Q: What does DFT (PBEsol) give for the coincidence interface of B20 CoSi(001) with N-terminated TiN(111) (near-coincidence 6:15 cell, rotated through 0°, TiN layer under 1.5% and -2.4% in-plane strain) (remark: not checked against measurements; an idealized interface; the interface was relaxed in a higher electronic state; its electronic or magnetic state is unsure)?
A: The W_sep for cleavage within the CoSi, interfacial CoSi layer left on the interface is 4.14 J m-2.